Computed values

1. Li₆NaRbSi₈O₂₀ (space group P2/m): r²SCAN+rVV10 bulk elastic modulus 53 GPa
2. Hf8C4N3 (space group C2/m): r²SCAN+rVV10 G-modulus 174 GPa, modulus of elasticity in tension 421 GPa
3. Ba4NbBi4 (space group P42/nmc), (210) surface: r²SCAN+rVV10 workfunction 2.34 eV
4. BAsO₃ (space group P2₁3): r²SCAN (remark: with most of the surface rearranged) mean specific surface energy of the Wulff polyhedron 0.32 J m-2, surface area fraction of the dominant form on the equilibrium crystal shape 100 %, equilibrium crystal shape (ECS) flatness 1, Wulff shape elongation 1, equilibrium morphology sphericity 0.81, E_form (5 nm NP) -1.825 eV per atom